spinel CdCr2S4 in Fd-3m (no spin) was studied in PBE (remark: doubtful: it includes the strain energy of another functional's geometry), where its energy relative to the FM-initialized state equals 1497 meV per Cr atom.